an unsupported (100) nanosheet comprising 6 cationic layers of orthorhombic Pca21-Hf₀.₅Zr₀.₅O₂ (polar c axis, layer-by-layer Hf/Zr ordering, 2 adsorbed NH₃ per face per 26 Å² surface unit cell) was studied in one-shot HSE06 on r2SCAN+rVV10 orbitals and geometries (remark: not checked against measurements; sensitive to the arrangement of H; the k-mesh can miss a band edge), where its Eea relative to the bulk conduction-band edge (positively polarised face) equals -0.81 eV and its χ (bulk CBM, P⁻ surface) equals -0.09 eV.
an isolated slab with 6 metal-atom layers built from bulk P42/nmc ZrO₂ in the (110) orientation (indices based on a 3.6 × 3.6 × 5.2 Å unit cell, +1.5% in-plane biaxial strain, no adsorbates, symmetry imposed) was studied in HSE06 on r2SCAN+rVV10 geometries (remark: not checked against measurements; keeps its phase only while its symmetry is held; the k-mesh can miss a band edge), where its bulk-referenced electron affinity (average of the two surfaces) equals 3.02 eV.
an unsupported (111) nanosheet comprising 3 cationic layers of orthorhombic Pca21-HfO₂ (polar axis [001], adsorbed species: OH⁻ (positive face) and H⁺ (negative face), 1 each per 45 Å²) was studied in r2SCAN+rVV10 (remark: not checked against measurements; sensitive to the arrangement of H; the k-mesh can miss a band edge), where its Eea relative to the bulk conduction-band edge (positively polarised face) equals 2.06 eV and its χ (bulk CBM, P⁻ surface) equals 1.67 eV.